First-principles data

* SrZn2Sb2(11-20) surface (P-3m1), t_film = 6.8 Å: PBE surface energy per unit area 0.43 J/m2